Task: estimate the transition-state theory on r2SCAN+rVV10 result for H2 adsorbed on a full inhibitor layer of 3-hexyne (bound by hexyne → C6H9* + ½ H2; 3.4 per nm²) on pristine Co(0001) (1.47 nm² cell, gas at 10 Pa) (remark: this method missed its lab check on layers' densities and losses).
Answer: log10 of the equilibrium fractional coverage by the intact molecule, ignoring reactions (250 °C) -7.1

Task: estimate the transition-state theory on rev-vdW-DF2//r2SCAN+rVV10 result for (tert-butylimido)tris(dimethylamido)tantalum adsorbed on a full inhibitor layer of (dimethylamino)trimethylsilane (bound by SiMe3(NMe2) → SiC5H14N* + ½ H2; 2.0 per nm²) on pristine Mo(110) (1.54 nm² cell, gas at 10 Pa) (remark: not checked against measurements; with estimated vibrations).
Answer: log10 of the equilibrium fractional coverage by the intact molecule, ignoring reactions (250 °C) -11.8

Task: estimate the transition-state theory on optB88-vdW//r2SCAN+rVV10 result for H2 adsorbed on amorphous WO3 with 4.1 OH per nm² (a model of tungsten's native oxide), carrying the product of Mo(PhEt)2 → Mo(PhEt)* + PhEt (1.46 nm² cell, gas at 10 Pa) (remark: not checked against measurements; one patch of a glass that a learned potential made; the precursor's own reaction is doubtful).
Answer: log10 of the equilibrium fractional coverage by the intact molecule, ignoring reactions (250 °C) -7.4

Task: estimate the transition-state theory on optB88-vdW//r2SCAN+rVV10 result for (cyclopentadienyl)trimethoxohafnium adsorbed on a full inhibitor layer of acetic acid (bound by AcOH → C2H3O2* + ½ H2; 6.7 per nm²), less one molecule per cell, on pristine Cu(111) (1.48 nm² cell, gas at 10 Pa) (remark: not checked against measurements; with estimated vibrations).
Answer: log10 of the equilibrium fractional coverage by the intact molecule, ignoring reactions (250 °C) -6.3